Computed values

| Crystal | Space group | Functional | Theoretical VBM–CBM gap [eV] |
|---|---|---|---|
| LuAgTl intermetallic | P-62m, no. 189 | DFT-r2SCAN | 0.00 |
| actinium copper magnesium sulfide AcCuMgS3 | Cmcm, no. 63 | HSEsol | 1.84 |